{"compound": "dissociative electron capture by gaseous SeH(SiH3) to form the SeH⁻ anion and neutral SiH3", "method": "B2GP-PLYP-D3(BJ)//ωB97X-D3(BJ)", "remark": "not checked against measurements", "0 K thermochemical threshold energy [eV]": 1.12}